Li2GaBO4 in I-4, No. 82 was studied in a calculation of effective masses (r2SCAN on HSE06's structure, without spin-orbit coupling), where its hole effective mass in the lightest direction equals 2.74 mₑ, its hole effective mass in the heaviest direction equals 3.79 mₑ, its vertical energy spacing from the valence band edge to the next band below equals 0.36 eV, its minimum CB to CB+1 separation ΔE_min around the CBM equals 1.88 eV and its smallest separation ΔE_min to the next band for near-edge hole states equals 0.23 eV.
Li12BaSn in Fm-3c, No. 226 was studied in r2SCAN, where its flat-surface solar absorptance equals 28 %, its plasmonic quality factor −ε1/ε2 at 555 nm equals 1.99, its reflectance R at λ = 555 nm equals 72 %, its visible light transmittance of a film 10 nm thick equals 67 %, its polarization-dependent reflectance difference (555 nm) equals 0 points and its Ep,mid/Ep,max of the three principal plasma energies equals 1.
Within r2SCAN, La2Ir3Si in R-3m, No. 166 is found to have a V/N of 19 A^3/atom.
SrZnPF in P4/nmm, No. 129 was studied in r2SCAN, where its ΔHf equals -2.1 eV/atom.
PbTaF7 in P21/m was studied in HSE06, where its εs equals 28.
Within r2SCAN, of the electrons alone, at long wavelengths, HgZnBe2Te4 in I-4, No. 82 is found to have an optical anisotropy Δn of 0.107 and a refractive index (RI) of 2.897.
Within r2SCAN+D4, bromine mononitrate in P21/m, No. 11 is found to have a magnetic moment of 0.0 μB/atom.
tetradymite (Bi2Te2S) was studied in r2SCAN+rVV10, where its ΔHf equals -0.3 eV/atom.
NaCl-type tin monophosphide was studied in r2SCAN+rVV10, where its theoretical Eg equals 0.0 eV.
Na3SbSeS3 in R3m, No. 160 was studied in PBEsol, of the electrons alone, where its refractive index (RI) equals 2.315 and its optical anisotropy Δn equals 0.099.
Within r2SCAN, LiBaP in P63/mmc, No. 194 is found to have a D_calc of 3.78 g/cm3, a formation energy with respect to competing phases of -40 meV atom⁻¹ and an energy of cohesion of 3.44 eV/atom.
Within r2SCAN, Ba(N3)Cl in P21/m, No. 11 is found to have an optical dielectric constant of 3.08, a frequency of the lowest Γ-point optical mode of 63 cm^-1 and a maximum zone-center phonon frequency with LO-TO splitting of 2208 cm^-1.